First-principles data

Task: estimate the r2SCAN+U result for NiLiC3O6 [P-31m].
Answer: formation enthalpy -1.4 eV atom⁻¹

Q: What does an optimally tuned hybrid with spin-orbit coupling give for RaGe6N8 [Imm2]?
A: The calculated band gap E_g is 4.6 eV.

Task: estimate the r2SCAN with the gap of HSE06, with independent particles result for MgRuO4 [P2/c].
Answer: 365 nm k value of the film 1.17 and film RI at 365 nm 2.61

Task: estimate the r2SCAN+rVV10 result for Cd2GeSe4 [I-42m].
Answer: theoretical density 5.21 g/cm3, E_hull (compound itself excluded from the hull) 10 meV per atom and cohesive energy (E_coh) 3.05 eV atom⁻¹

Q: What does vdW-DF3-opt2 give for Cs2N2Cl [C2/m] (remark: the magnetic order is undecided)?
A: The magnetic moment per atom is 0.0 μ_B/atom.

Q: What does DFT (r2SCAN) give for HoPtSi [Pnma] (remark: 4f moments left out)?
A: The magnetic moment per atom is 0.0 μ_B/atom.

Task: estimate the DFT (r2SCAN) result for MgSr2BaSi2O8 [P-3m1].
Answer: magnetic moment per atom 0.0 μ_B/atom

Q: What does r2SCAN+rVV10 give for Ga4Se3S [P6_3mc]?
A: The interband spacing to the next-higher band at the electron band edge is 0.13 eV, the closest approach in energy of the top valence band to the next lower band around the VBM is 0.31 eV, the m_h* along the lightest direction is 0.17 m_e, the hole effective mass in the heaviest direction is 1.86 m_e, the splitting between the spin-up and spin-down valence band maxima is 0.00 eV and the splitting between the top two valence bands at the VBM is 0.72 eV.

Q: What does r2SCAN+rVV10 give for Ca2GeS4 [Pnma]?
A: The magnetic moment per atom is 0.0 μ_B/atom.

Task: estimate the DFT (r2SCAN) result for Sc4SeS5 [C2/m].
Answer: formation enthalpy -2.1 eV atom⁻¹

Q: What does Boltzmann equation in r2SCAN give for SnZnCu2TeSe3 [Cm]?
A: The Wigner coherence term as a fraction of the total lattice thermal conductivity at 300 K (r2SCAN, Boltzmann transport) is 1.88 % and the mean fractional phonon linewidth ⟨Γ/ω⟩ at T = 300 K from r²SCAN is 2.3 %.

Task: estimate the DFT (r2SCAN) result for Co4Y8Sr [I4/m].
Answer: cell volume per atom 28 Å3/atom